Compound  Symmetry  Functional  Bulk modulus [GPa]
PbZn11S12  C2, No. 5  r2SCAN+rVV10  72